## antimony telluride (Sb2Te3), primary knock-on tellurium atom, tetradymite structure, recoiling atom with 3 Sb bonds, 140-atom supercell, 0 K, at the r2SCAN+rVV10 lattice, PKA moving along [0.09 0.91 -1 0.08], 16° from the nearest bond, trajectory line 0.8 Å from the Sb atom 2.9 Å ahead, single trajectory, PKA energy 17.2 eV
PBEsol on r²SCAN geometries results
remark: not checked against measurements
potential energy over the perfect crystal's (at the trajectory's highest frame): 9.56 eV